Computed values

Q: What does HSE give for the hydrogen–hydrogen complex (H_{i}–H_{i}) in h-boron nitride (space group P63/mmc) (at the measured lattice, charge -1, spin 1/2, about C2h symmetry, nucleus: B with 1 H at 1.41 Å and 3 N at 1.49 to 1.50 Å, 1.41 Å from the atom with the most spin, mean of 2 alike) (remark: this charge is never the stable one)?
A: The nuclear quadrupole coupling constant of ¹¹B is 1.48 MHz, the asymmetry of the EFG tensor is 0.01, the Voronoi spin population of the atom is 0.119 electrons, the N_s↑ − N_s↓ in the atom's PAW sphere is 0.015 electrons and the net p-electron spin within the atom's projector augmented-wave sphere is 0.113 electrons.

Task: estimate the r²SCAN on HSE06 geometries result for B on Si's site next to Pt on Si's site in diamond cubic Si (space group Fd-3m) (charge 0, spin 1/2, about C3v symmetry, nucleus: B with 3 Si at 2.06 to 2.07 Å and 1 Pt at 2.16 Å, part of the defect and with the most spin).
Answer: nuclear quadrupole coupling constant of ¹¹B 0.21 MHz and Voronoi spin population of the atom 0.247 electrons

Q: What does HSE give for the boron–boron complex (BC–BC) in 4H-silicon carbide (space group P63mc) (4H polytype, charge +1, spin 1/2, on the quasi-cubic site of C and the quasi-cubic site of C, about C1 symmetry, nucleus: B with 4 Si at 1.94 to 2.12 Å, part of the defect, 2.68 Å from the atom with the most spin) (remark: probably depends on the cell's size)?
A: The nuclear quadrupole coupling constant of ¹¹B is 2.90 MHz, the asymmetry of the EFG tensor is 0.41, the Voronoi spin population of the atom is 0.088 electrons, the N_s↑ − N_s↓ in the atom's PAW sphere is 0.003 electrons and the net p-electron spin within the atom's projector augmented-wave sphere is 0.051 electrons.

Q: What does r²SCAN on HSE06 geometries give for B on Si's site in alpha-quartz SiO2 (space group P3221) (charge +1, spin 1, about C2 symmetry, nucleus: B with 4 O at 1.41 to 1.47 Å, part of the defect, 1.47 Å from the atom with the most spin) (remark: a lower, rearranged state exists; HSE06, which gave the structure, may spread the hole too far)?
A: The nuclear quadrupole coupling constant of ¹¹B is -0.71 MHz and the Voronoi spin population of the atom is -0.032 electrons.